DFT results

Task: estimate the optB88-vdW result for CsCl-type ScAl ((001) biaxial strain, ε = -0.5%) (remark: without LO-TO splitting).
Answer: top zone-centre optical mode 268 cm^-1